Computed values

At the r2SCAN level, tetragonal MoPt₁₂Zn₃ (P4/mmm, no. 123) shows an abs(m_spin) on Mo (SOC) of 0.39 μB and a total spin moment (SOC included) of 0.47 μB per formula unit.